DFT results

With harmonic transition-state theory on rev-vdW-DF2, we obtain for H₂(ads) → 2 H(ads) on Mo(110) with 10.7 preadsorbed H atoms per nm² (supercell area of 1.12 nm²) (remark: this method missed its lab check on clean surfaces' barriers; it may split as it lands) a log10 k_fwd (s⁻¹) at 200 °C of 13.0, a log10 k_fwd (s⁻¹) at 300 °C of 13.1 and a log10 k_fwd (s⁻¹) at 400 °C of 13.1.

With harmonic transition-state theory on RPBE//rev-vdW-DF2, we obtain for the reaction Ru(PhEt)(chd)* → Ru(cyclo[C(CHCH3)CHCHCHCHCH])(chd)* + H* on Ru(10-11) (PhEt: ethylbenzene, chd: 1,3-cyclohexadiene) a log10 k_fwd (s⁻¹) at 200 °C of 5.6, a log10 k_fwd (s⁻¹) at 300 °C of 6.9, a log10 k_fwd (s⁻¹) at 400 °C of 7.9, a log10 of the reverse rate constant in s⁻¹ at 300 °C, per site at unit coverages of -11.6 and a log10 of the reaction probability per incident gas molecule at 300 °C of -11.0.